{"compound": "ScCoF6", "space_group": "R-3", "system": "on the lattice of TlCoF6", "method": "r²SCAN", "remark": "doubtful: the average over energy may be far from the value at the Fermi level itself, and can even change the other way", "DOS within ~0.2 eV of E_F [states/eV per atom]": 0.658}
{"compound": "Ge2MoSi4Ti2", "space_group": "C222, orthorhombic", "system": "biaxial ε_∥ = -1.5%, (100) plane", "method": "r²SCAN", "DOS within ~0.2 eV of E_F [states/eV per atom]": 0.265, "energy difference ΔE with respect to the unstrained lattice [meV/atom]": 8.929, "half-trace of the in-plane stress tensor (compression negative) [GPa]": -6.800}